{"compound": "hydroxylated α-Al2O3(0001), with 15.3 bridging OH per nm²", "system": "Al atom (bonded to 3 Cl, and to O of the surface) of intact adsorbed AlCl3, coverage 0.73 per nm²", "method": "PBEsol ΔSCF on r²SCAN+rVV10 geometries", "remark": "not checked against measurements", "core-level Al 2p3/2 binding-energy shift (relative to Al bonded to 3 Cl in gaseous AlCl3) [eV]": -3.02}